At the transition-state theory on optB88-vdW//r²SCAN+rVV10 (no better than guessing on published processes) level, the initial uptake of MoO2Cl2 with no inhibitor on Ru(0001), with a quarter layer of O in hcp hollows (2×2) versus amorphous HfO2 with 6.7 OH per nm² (precursor at 10 Pa) (remark: r2SCAN+rVV10 missed its lab check on sticking probabilities; first steps on ideal surfaces, not a film's selectivity; one patch of a glass that a learned potential made; the limits are for a further step that takes 1 s or no time; this approach missed its lab check on selectivity; uptake on O-covered Ru may be too high) shows a lower limit of log10 of the uptake rate on O-covered Ru over that on HfO2 (550 °C) of -1.9 and a upper limit of log10 of the uptake rate on O-covered Ru over that on HfO2 (550 °C) of 0.1.